Q: What does r2SCAN+rVV10 give for In(NMe2)3 adsorbed on bare bixbyite In2O3(111) (non-dissociative adsorption, θ = 0.56 nm⁻²)?
A: The d_min(N_ads-In_surf) is 2.36 Å, the d_min(In_ads-O_surf) is 2.15 Å, the largest In-N bond length change upon adsorption is 0.116 Å, the largest C-N bond length change upon adsorption is 0.028 Å and the largest C-H bond length change upon adsorption is -0.016 Å.